Simulation summary

ZnGaAlTe2Se2 (space group C2) by r²SCAN+rVV10 -> nearest-neighbour bond length d(Al–Se) 2.42 angstrom, nearest-neighbour bond length d(Ga–Se) 2.44 angstrom, nearest-neighbour bond length d(Zn–Se) 2.49 angstrom, nearest-neighbour bond length d(Ga–Te) 2.60 angstrom
Cu3Cr4Te8 (space group Imm2, no. 44) by r2SCAN meta-GGA -> volume 24.3 Å³/atom
Cs2Li2TiTe4 (space group C222) by r²SCAN+rVV10 shifted to the HSE06 gap -> n∞ 2.30, high-frequency dielectric constant 5.31, refractive index n (λ = 589 nm) 2.62, birefringence Δn at long wavelengths 0.017, birefringence Δn at 589 nm 0.112, threshold energy for direct absorption of 1 per micrometer 2.29 eV
Pt4ZnAl3 (space group I4/mmm, no. 139) by r2SCAN meta-GGA -> Drude plasma energy ħΩ_p 6.63 eV, vF,rms 8.91 ×10⁵ m/s, ρ0 × λ 11.7 ×10⁻¹⁶ Ω m², minimum plasma energy ħω_p 5.23 eV, Drude plasma energy (maximum over directions) 8.78 eV, product of bulk resistivity and mean free path (ρ0λ) along the optimal axis 7.50 ×10⁻¹⁶ Ω m²
CaCuAgGa2 (space group I-4m2, no. 119) by r2SCAN meta-GGA -> Drude plasma energy ħΩ_p 6.37 eV, vF,rms 8.05 ×10⁵ m/s, ρ0 × λ 10.2 ×10⁻¹⁶ Ω m², minimum plasma energy ħω_p 6.18 eV, Drude plasma energy (maximum over directions) 6.74 eV, product of bulk resistivity and mean free path (ρ0λ) along the optimal axis 10.2 ×10⁻¹⁶ Ω m²
KUSiO5 (space group C2/c, no. 15) by r²SCAN+U shifted to the HSE06 gap -> refractive index at 589 nm in a direction 14° from the a axis 1.80, refractive index for 589 nm light polarised parallel to the b-axis 1.84, principal refractive index at 589 nm (axis inclined 11° to c) 1.90
HfZrIr2Sb2 (space group Pm, no. 6) by r2SCAN meta-GGA -> mean net atomic charge of Hf from Bader analysis 1.77 e, mean net atomic charge of Zr from Bader analysis 1.71 e, mean net atomic charge of Ir from Bader analysis -1.73 e, mean net atomic charge of Sb from Bader analysis -0.01 e
Y3Rh4B4C3 (space group I4/mmm, no. 139) by r2SCAN meta-GGA -> number of 2p electrons per carbon atom in filled states 3.3, DOS-weighted average of E − EF over occupied C 2p states -2.87 eV
Ba6O5F (space group C2/m, no. 12) by r2SCAN meta-GGA -> intensity reflection coefficient at 450 nm 7 %, intensity reflection coefficient at 550 nm 3 %, intensity reflection coefficient at 633 nm 1 %, intensity reflection coefficient at 650 nm 1 %
La2Pd3CuGa4 (space group P-4m2) by r2SCAN meta-GGA -> ΔHf -0.77 eV/atom
Y2Co2Sn (space group C2/c, no. 15) by r2SCAN meta-GGA -> magnitude of the Co spin magnetic moment with spin-orbit coupling 1.48 μB
Cs2YbF5 (space group C2/m, no. 12) by r2SCAN meta-GGA -> electron effective mass along the b axis 25 mₑ